Calculated properties

amorphous In-Ga-Zn oxide (In:Ga:Zn = 2:2:1), metal with a share of the trapped electrons at interstitial H (charge -1; with two electrons trapped on metals); LAK on r2SCAN geometries (remark: such values missed their lab check, which had only other elements; a learned potential made the glass; some sites may ionize in a larger cell; some sites aren't minima in HSE06; some sites include a lasting rearrangement of the glass; most sites are probably less stable than at charge +1); average magnitude of C_Q = e²qQ/h for ¹¹⁵In over 39 sites where the species is In: 269 MHz; ¹¹⁵In nuclear quadrupole coupling constant C_Q (absolute value, minimum over 39 indium sites): 106 MHz; largest absolute ¹¹⁵In quadrupole coupling constant C_Q among 39 sites where the atom is In: 481 MHz; 1σ width of the distribution of indium-115 quadrupolar coupling (C_Q) magnitudes over 39 In sites: 83 MHz; absolute value of C_Q(¹¹⁵In), averaged over the 10 sites with 3-fold oxygen coordination: 315 MHz; absolute value of C_Q(¹¹⁵In), averaged over the 18 sites with 4-fold oxygen coordination: 269 MHz
amorphous In-Ga-Zn-O (In:Ga:Zn = 4:2:3), metal with a share of the trapped electrons at an O vacancy holding one H (charge -1; with two electrons trapped on metals); LAK on r2SCAN geometries (remark: such values missed their lab check, which had only other elements; a learned potential made the glass; most sites may ionize in a larger cell; some sites include a lasting rearrangement of the glass; most sites are probably less stable than at charge +1); absolute value of C_Q(¹¹⁵In), averaged over the 7 sites with 4-fold oxygen coordination: 244 MHz
amorphous InGaZnO₄ generated with a cooling rate of 270 K/ps, metal atom (of those within 4 Å) whose 1s level changes most at interstitial H (charge +1); DFT (r2SCAN) (remark: such values missed their lab check, which had only other elements; a learned potential made the glass; some sites include a lasting rearrangement of the glass); average magnitude of C_Q = e²qQ/h for ¹¹⁵In over 8 sites where the species is In: 227 MHz; ¹¹⁵In nuclear quadrupole coupling constant C_Q (absolute value, minimum over 8 indium sites): 88 MHz; largest absolute ¹¹⁵In quadrupole coupling constant C_Q among 8 sites where the atom is In: 318 MHz; 1σ width of the distribution of indium-115 quadrupolar coupling (C_Q) magnitudes over 8 In sites: 82 MHz; absolute value of C_Q(¹¹⁵In), averaged over the 3 sites with 5-fold oxygen coordination: 201 MHz; absolute value of C_Q(¹¹⁵In), averaged over the 4 sites with 6-fold oxygen coordination: 240 MHz
amorphous In-Ga-Zn oxide (In:Ga:Zn = 4:1:1), nearest metal to an H on metal at an O vacancy holding two H (charge 0); DFT (r2SCAN) (remark: such values missed their lab check, which had only other elements; a learned potential made the glass; most sites include a lasting rearrangement of the glass); average magnitude of C_Q = e²qQ/h for ¹¹⁵In over 5 sites where the species is In: 195 MHz; ¹¹⁵In nuclear quadrupole coupling constant C_Q (absolute value, minimum over 5 indium sites): 75 MHz; largest absolute ¹¹⁵In quadrupole coupling constant C_Q among 5 sites where the atom is In: 259 MHz; 1σ width of the distribution of indium-115 quadrupolar coupling (C_Q) magnitudes over 5 In sites: 71 MHz
amorphous In-Ga-Zn-O (In:Ga:Zn = 5:1:6), metal atom (of those within 4 Å) whose 1s level changes most at an O vacancy (charge +2); DFT (r2SCAN) (remark: such values missed their lab check, which had only other elements; a learned potential made the glass; some sites aren't minima in HSE06; some sites include a lasting rearrangement of the glass); average magnitude of C_Q = e²qQ/h for ¹¹⁵In over 8 sites where the species is In: 326 MHz; ¹¹⁵In nuclear quadrupole coupling constant C_Q (absolute value, minimum over 8 indium sites): 172 MHz; largest absolute ¹¹⁵In quadrupole coupling constant C_Q among 8 sites where the atom is In: 589 MHz; 1σ width of the distribution of indium-115 quadrupolar coupling (C_Q) magnitudes over 8 In sites: 142 MHz; absolute value of C_Q(¹¹⁵In), averaged over the 4 sites with 4-fold oxygen coordination: 409 MHz; absolute value of C_Q(¹¹⁵In), averaged over the 3 sites with 5-fold oxygen coordination: 240 MHz
amorphous In-Ga-Zn-O (In:Ga:Zn = 1:4:1), metal with a share of the trapped electrons at interstitial H (charge -1; with two electrons trapped on metals); HSE06 on r2SCAN geometries (remark: such values missed their lab check, which had only other elements; a learned potential made the glass; some sites may ionize in a larger cell; most sites include a lasting rearrangement of the glass; most sites are probably less stable than at charge +1); average magnitude of C_Q = e²qQ/h for ¹¹⁵In over 9 sites where the species is In: 347 MHz; ¹¹⁵In nuclear quadrupole coupling constant C_Q (absolute value, minimum over 9 indium sites): 182 MHz; largest absolute ¹¹⁵In quadrupole coupling constant C_Q among 9 sites where the atom is In: 517 MHz; 1σ width of the distribution of indium-115 quadrupolar coupling (C_Q) magnitudes over 9 In sites: 101 MHz
amorphous In-Ga-Zn oxide (In:Ga:Zn = 2:1:2), metal with a share of the trapped electrons at an O vacancy (charge 0); HSE06 on r2SCAN geometries (remark: such values missed their lab check, which had only other elements; a learned potential made the glass; some sites may ionize in a larger cell); average magnitude of C_Q = e²qQ/h for ¹¹⁵In over 12 sites where the species is In: 221 MHz; ¹¹⁵In nuclear quadrupole coupling constant C_Q (absolute value, minimum over 12 indium sites): 68 MHz; largest absolute ¹¹⁵In quadrupole coupling constant C_Q among 12 sites where the atom is In: 394 MHz; 1σ width of the distribution of indium-115 quadrupolar coupling (C_Q) magnitudes over 12 In sites: 110 MHz; absolute value of C_Q(¹¹⁵In), averaged over the 7 sites with 4-fold oxygen coordination: 211 MHz; absolute value of C_Q(¹¹⁵In), averaged over the 3 sites with 5-fold oxygen coordination: 152 MHz
amorphous In-Ga-Zn-O (In:Ga:Zn = 3:1:2), metal with a share of the trapped electrons at an O vacancy holding one H (charge -1; with two electrons trapped on metals); LAK on r2SCAN geometries (remark: such values missed their lab check, which had only other elements; a learned potential made the glass; most sites may ionize in a larger cell; some sites include a lasting rearrangement of the glass; most sites are probably less stable than at charge +1); absolute value of C_Q(¹¹⁵In), averaged over the 4 sites with 5-fold oxygen coordination: 226 MHz
amorphous In-Ga-Zn oxide (In:Ga:Zn = 10:1:1), nearest metal to an H on metal at an O vacancy holding two H (charge 0); DFT (r2SCAN) (remark: such values missed their lab check, which had only other elements; a learned potential made the glass); average magnitude of C_Q = e²qQ/h for ¹¹⁵In over 7 sites where the species is In: 191 MHz; ¹¹⁵In nuclear quadrupole coupling constant C_Q (absolute value, minimum over 7 indium sites): 77 MHz; largest absolute ¹¹⁵In quadrupole coupling constant C_Q among 7 sites where the atom is In: 311 MHz; 1σ width of the distribution of indium-115 quadrupolar coupling (C_Q) magnitudes over 7 In sites: 86 MHz
amorphous In-Zn oxide (In:Zn = 1:1), metal with a share of the trapped electrons at interstitial H (charge -1; with two electrons trapped on metals); DFT (r2SCAN) (remark: such values missed their lab check, which had only other elements; a learned potential made the glass; most sites may ionize in a larger cell; some sites aren't minima in HSE06; most sites include a lasting rearrangement of the glass; most sites are probably less stable than at charge +1); absolute value of C_Q(¹¹⁵In), averaged over the 5 sites with 5-fold oxygen coordination: 210 MHz
amorphous oxide of In and Ga in the atomic ratio 1:2, metal with a share of the trapped electrons at an O vacancy holding one H (charge -1; with two electrons trapped on metals); HSE06 on r2SCAN geometries (remark: such values missed their lab check, which had only other elements; a learned potential made the glass; some sites may ionize in a larger cell; most sites are probably less stable than at charge +1); average magnitude of C_Q = e²qQ/h for ¹¹⁵In over 8 sites where the species is In: 312 MHz; ¹¹⁵In nuclear quadrupole coupling constant C_Q (absolute value, minimum over 8 indium sites): 190 MHz; largest absolute ¹¹⁵In quadrupole coupling constant C_Q among 8 sites where the atom is In: 517 MHz; 1σ width of the distribution of indium-115 quadrupolar coupling (C_Q) magnitudes over 8 In sites: 107 MHz
amorphous oxide of In and Ga in the atomic ratio 1:5, metal with a share of the trapped electrons at an O vacancy (charge 0); HSE06 on r2SCAN geometries (remark: such values missed their lab check, which had only other elements; a learned potential made the glass); average magnitude of C_Q = e²qQ/h for ¹¹⁵In over 4 sites where the species is In: 245 MHz; ¹¹⁵In nuclear quadrupole coupling constant C_Q (absolute value, minimum over 4 indium sites): 201 MHz; largest absolute ¹¹⁵In quadrupole coupling constant C_Q among 4 sites where the atom is In: 275 MHz; 1σ width of the distribution of indium-115 quadrupolar coupling (C_Q) magnitudes over 4 In sites: 33 MHz
amorphous In2O3, metal with a share of the trapped electrons at an O vacancy (charge 0); DFT (r2SCAN) (remark: such values missed their lab check, which had only other elements; a learned potential made the glass; most sites may ionize in a larger cell; some sites aren't minima in HSE06; some sites include a lasting rearrangement of the glass); average magnitude of C_Q = e²qQ/h for ¹¹⁵In over 21 sites where the species is In: 205 MHz; ¹¹⁵In nuclear quadrupole coupling constant C_Q (absolute value, minimum over 21 indium sites): 77 MHz; largest absolute ¹¹⁵In quadrupole coupling constant C_Q among 21 sites where the atom is In: 382 MHz; 1σ width of the distribution of indium-115 quadrupolar coupling (C_Q) magnitudes over 21 In sites: 68 MHz; absolute value of C_Q(¹¹⁵In), averaged over the 4 sites with 3-fold oxygen coordination: 263 MHz; absolute value of C_Q(¹¹⁵In), averaged over the 11 sites with 4-fold oxygen coordination: 189 MHz
amorphous In-Ga-Zn-O (In:Ga:Zn = 5:1:3), nearest metal to an H on metal at interstitial H (charge -1); DFT (r2SCAN) (remark: such values missed their lab check, which had only other elements; a learned potential made the glass; some sites include a lasting rearrangement of the glass; most sites probably have a lower form); average magnitude of C_Q = e²qQ/h for ¹¹⁵In over 9 sites where the species is In: 228 MHz; ¹¹⁵In nuclear quadrupole coupling constant C_Q (absolute value, minimum over 9 indium sites): 115 MHz; largest absolute ¹¹⁵In quadrupole coupling constant C_Q among 9 sites where the atom is In: 358 MHz; 1σ width of the distribution of indium-115 quadrupolar coupling (C_Q) magnitudes over 9 In sites: 77 MHz
amorphous In-Ga-Zn-O (In:Ga:Zn = 2:1:1), nearest metal to an H on metal at an O vacancy holding two H (charge 0); HSE06 on r2SCAN geometries (remark: such values missed their lab check, which had only other elements; a learned potential made the glass; some sites include a lasting rearrangement of the glass); average magnitude of C_Q = e²qQ/h for ¹¹⁵In over 5 sites where the species is In: 252 MHz; ¹¹⁵In nuclear quadrupole coupling constant C_Q (absolute value, minimum over 5 indium sites): 121 MHz; largest absolute ¹¹⁵In quadrupole coupling constant C_Q among 5 sites where the atom is In: 351 MHz; 1σ width of the distribution of indium-115 quadrupolar coupling (C_Q) magnitudes over 5 In sites: 95 MHz
amorphous In-Zn oxide (In:Zn = 1:3), metal with a share of the trapped electrons at an O vacancy holding one H (charge -1; with two electrons trapped on metals); LAK on r2SCAN geometries (remark: such values missed their lab check, which had only other elements; a learned potential made the glass; most sites may ionize in a larger cell; some sites include a lasting rearrangement of the glass; most sites are probably less stable than at charge +1); average magnitude of C_Q = e²qQ/h for ¹¹⁵In over 5 sites where the species is In: 207 MHz; ¹¹⁵In nuclear quadrupole coupling constant C_Q (absolute value, minimum over 5 indium sites): 169 MHz; largest absolute ¹¹⁵In quadrupole coupling constant C_Q among 5 sites where the atom is In: 268 MHz; 1σ width of the distribution of indium-115 quadrupolar coupling (C_Q) magnitudes over 5 In sites: 41 MHz
amorphous oxide of In and Zn in the atomic ratio 2:1, metal with a share of the trapped electrons at interstitial H (charge -1; with two electrons trapped on metals); DFT (r2SCAN) (remark: such values missed their lab check, which had only other elements; a learned potential made the glass; most sites may ionize in a larger cell; some sites aren't minima in HSE06; most sites include a lasting rearrangement of the glass; most sites are probably less stable than at charge +1); absolute value of C_Q(¹¹⁵In), averaged over the 4 sites with 5-fold oxygen coordination: 132 MHz
amorphous In-Ga-Zn-O (In:Ga:Zn = 3:2:1), nearest metal to an H on metal at an O vacancy holding one H (charge +1); HSE06 on r2SCAN geometries (remark: such values missed their lab check, which had only other elements; a learned potential made the glass; some sites include a lasting rearrangement of the glass); average magnitude of C_Q = e²qQ/h for ¹¹⁵In over 5 sites where the species is In: 216 MHz; ¹¹⁵In nuclear quadrupole coupling constant C_Q (absolute value, minimum over 5 indium sites): 83 MHz; largest absolute ¹¹⁵In quadrupole coupling constant C_Q among 5 sites where the atom is In: 352 MHz; 1σ width of the distribution of indium-115 quadrupolar coupling (C_Q) magnitudes over 5 In sites: 109 MHz
amorphous In-Ga-Zn-O (In:Ga:Zn = 1:2:1), metal with a share of the trapped electrons at interstitial H (charge -1; with two electrons trapped on metals); HSE06 on r2SCAN geometries (remark: such values missed their lab check, which had only other elements; a learned potential made the glass; some sites may ionize in a larger cell; most sites include a lasting rearrangement of the glass; most sites are probably less stable than at charge +1); average magnitude of C_Q = e²qQ/h for ¹¹⁵In over 14 sites where the species is In: 348 MHz; ¹¹⁵In nuclear quadrupole coupling constant C_Q (absolute value, minimum over 14 indium sites): 221 MHz; largest absolute ¹¹⁵In quadrupole coupling constant C_Q among 14 sites where the atom is In: 478 MHz; 1σ width of the distribution of indium-115 quadrupolar coupling (C_Q) magnitudes over 14 In sites: 73 MHz; absolute value of C_Q(¹¹⁵In), averaged over the 5 sites with 3-fold oxygen coordination: 393 MHz; absolute value of C_Q(¹¹⁵In), averaged over the 7 sites with 4-fold oxygen coordination: 328 MHz
amorphous In-Ga-Zn-O (In:Ga:Zn = 1:3:2), metal with a share of the trapped electrons at an O vacancy holding one H (charge -1; with two electrons trapped on metals); HSE06 on r2SCAN geometries (remark: such values missed their lab check, which had only other elements; a learned potential made the glass; some sites may ionize in a larger cell; some sites include a lasting rearrangement of the glass; most sites are probably less stable than at charge +1); average magnitude of C_Q = e²qQ/h for ¹¹⁵In over 10 sites where the species is In: 359 MHz; ¹¹⁵In nuclear quadrupole coupling constant C_Q (absolute value, minimum over 10 indium sites): 167 MHz; largest absolute ¹¹⁵In quadrupole coupling constant C_Q among 10 sites where the atom is In: 547 MHz; 1σ width of the distribution of indium-115 quadrupolar coupling (C_Q) magnitudes over 10 In sites: 121 MHz; absolute value of C_Q(¹¹⁵In), averaged over the 3 sites with 3-fold oxygen coordination: 431 MHz; absolute value of C_Q(¹¹⁵In), averaged over the 7 sites with 4-fold oxygen coordination: 328 MHz
amorphous In-Ga-Zn-O (In:Ga:Zn = 1:1:4), metal with a share of the trapped electrons at an O vacancy (charge 0); LAK on r2SCAN geometries (remark: such values missed their lab check, which had only other elements; a learned potential made the glass; some sites may ionize in a larger cell); average magnitude of C_Q = e²qQ/h for ¹¹⁵In over 6 sites where the species is In: 228 MHz; ¹¹⁵In nuclear quadrupole coupling constant C_Q (absolute value, minimum over 6 indium sites): 111 MHz; largest absolute ¹¹⁵In quadrupole coupling constant C_Q among 6 sites where the atom is In: 378 MHz; 1σ width of the distribution of indium-115 quadrupolar coupling (C_Q) magnitudes over 6 In sites: 98 MHz
amorphous In-Ga-Zn-O (In:Ga:Zn = 1:1:2), metal with a share of the trapped electrons at interstitial H (charge -1; with two electrons trapped on metals); LAK on r2SCAN geometries (remark: such values missed their lab check, which had only other elements; a learned potential made the glass; some sites may ionize in a larger cell; some sites aren't minima in HSE06; most sites include a lasting rearrangement of the glass; most sites are probably less stable than at charge +1); average magnitude of C_Q = e²qQ/h for ¹¹⁵In over 20 sites where the species is In: 307 MHz; ¹¹⁵In nuclear quadrupole coupling constant C_Q (absolute value, minimum over 20 indium sites): 102 MHz; largest absolute ¹¹⁵In quadrupole coupling constant C_Q among 20 sites where the atom is In: 420 MHz; 1σ width of the distribution of indium-115 quadrupolar coupling (C_Q) magnitudes over 20 In sites: 96 MHz; absolute value of C_Q(¹¹⁵In), averaged over the 8 sites with 3-fold oxygen coordination: 337 MHz; absolute value of C_Q(¹¹⁵In), averaged over the 9 sites with 4-fold oxygen coordination: 319 MHz